Simulation summary

Crystal, System, Method, Remark, Result
adsorbed tantalum cluster of 4 atoms on single-layer WS2, "most favorable adsorption geometry found, cluster unreacted with the surface", rev-vdW-DF2, the same calculation in r2SCAN+rVV10 missed its lab check; rests on an intact structure that is metastable against reacting with the surface, "E_b = [n E_adatom/slab − E_cluster/slab − (n − 1) E_slab]/n 2.97 eV; E_detach (one atom to an isolated adatom) 4.26 eV; E_f/atom, referenced to the bulk metal 3.04 eV; cohesive energy per atom of the adsorbed cluster, including its bonding to the surface, vs. free atoms (positive = bound) 5.22 eV"
5-atom cobalt nucleus on the graphene surface, "most favorable adsorption geometry found, cluster unreacted with the surface", rev-vdW-DF2, the same calculation in r2SCAN+rVV10 missed its lab check, "E_b = [n E_adatom/slab − E_cluster/slab − (n − 1) E_slab]/n 1.55 eV; E_detach (one atom to an isolated adatom) 1.87 eV; E_f/atom, referenced to the bulk metal 2.46 eV; cohesive energy per atom of the adsorbed cluster, including its bonding to the surface, vs. free atoms (positive = bound) 2.71 eV; binding energy relative to separate adsorbed clusters of 3 and 2 atoms (positive if bound) 2.26 eV"